First-principles data

Formula	Space group	System	Theory	Result	lab value
Ag4ZnGa3O8	R-3m, #166	-	r2SCAN	density ρ 7.21 g/cm³; E_hull (compound itself excluded from the hull) 23 meV per atom; cohesive energy E_c 4.03 eV per atom; electronic density of states at the Fermi level N(E_F) 0.33 per eV per atom	-
Co3Pt	Pmma, #51	-	r2SCAN	ΔH_f -0.05 eV per atom	-
Cs5C16	R-3m	(0001) surface	r²SCAN+rVV10	surface energy σ 0.30 J m-2	-
B2AsP	I-42d, #122	-	r2SCAN	density ρ 4.19 g/cm³; E_hull (compound itself excluded from the hull) 19 meV per atom; cohesive energy E_c 4.93 eV per atom	-
Cs2TcO3F3	P63mc, #186	-	DD-r²SCANH with spin-orbit coupling	DD-r²SCANH E_g(min. direct) − E_g(fundamental) 0.02 eV	-
RhPt6Ge	I-42m, #121	-	r2SCAN	magnetic moment per atom 0.00 Bohr magnetons per atom	-
zinc tin phosphide (ZnSnP2)	Pna21, #33	-	r²SCAN+rVV10	density ρ 4.57 g/cm³; E_hull (compound itself excluded from the hull) 10 meV per atom; cohesive energy E_c 3.31 eV per atom	ZnSnP2 (chalcopyrite, I-42d): density 4.53 g/cm³ (from lattice constants)
Ba3TaF11	Cmc21, #36	-	r²SCAN+rVV10	volume 15.2 A^3/atom	-
RhTa7Nb7ReO40	Cm, #8	-	r²SCANh	ΔH_f -2.71 eV per atom	-
La3Zn3HfTaO12	Ia-3, #206	-	r2SCAN	magnetic moment per atom 0.00 Bohr magnetons per atom	-
LaNi4B	P6/mmm, #191	-	r2SCAN	modulus of elasticity in shear 71 GPa; E 185 GPa	-
Nb6I13F	Cc, #9	-	r²SCAN+rVV10	density ρ 5.36 g/cm³; E_hull (compound itself excluded from the hull) 36 meV per atom; cohesive energy E_c 3.79 eV per atom	-